Formula & Symmetry & Case & Method & Remark & Net spin on all the Ba atoms [electrons] & Net spin on all the F atoms [electrons] & Net spin on all the Hf atoms [electrons] & Net spin on all the O atoms [electrons] \\
\hline
monoclinic HfO$_2$ & P2$_1$/c & barium-fluorine pair (Ba$_{Hf}$–F$_{O}$), net charge 0, electron spin 1/2, host O site with 3 bonds to Hf averaging 2.08 Å, symmetry close to C1 & DD-PBE0 on HSE06 geometries & this charge is never the stable one & 0.02 & 0.00 & -0.03 & 1.00 \\